Formula & System & Theory & Remark & Enthalpy change of the reaction at 298 K [eV] \\
\hline
the reaction Ru(cymene)(tmm)(g) + 9 H2(g) + 3 NH3(g) → Ru(s) + 3 HCN(g) + 11 CH4(g) & cymene: p-cymene, tmm: trimethylenemethane & CCSD(T) with measured sublimation enthalpies & - & -4.73 \\
reaction Mo(C6H6)(CO)3(g) + 3/4 CH3CH2OH(g) → Mo(s) + 5/4 C6H6(g) + 3/4 CH3CHO(g) + 3/2 CO2(g) & - & ωB97M-V with measured sublimation enthalpies & this method missed its lab check & -1.69 \\
the reaction Rh(Me-amd)(CO)2(g) + 5/2 O3(g) → Rh(s) + CH3NC(CH3)NCH2(g) + 2 CO2(g) + 5/2 O2(g) + 1/2 H2O(g) & Me-amd: N,N'-dimethylacetamidinate & ωB97M-V with measured sublimation enthalpies & this method missed its lab check & -10.61 \\